According to r2SCAN+rVV10, a single In adatom on monolayer MoTe2 has a shortest distance to an Te atom at the transition state of the lowest-barrier hop of 3.10 Å, a Δz from the clean surface's topmost atom, at the saddle point of the hop with the lowest activation energy of 2.45 Å, a net atomic charge from Bader analysis at the saddle of the easiest hop of 0.55 e and an unsigned Hirshfeld spin moment of the adatom in the transition state for the easiest hop of 0.05 μ_B.